Formula & Space group & experimental value & Functional & Bulk modulus K [GPa] \\
\hline
Co & Fm-3m & bulk modulus = 187 GPa (fcc) & r²SCAN & 216 \\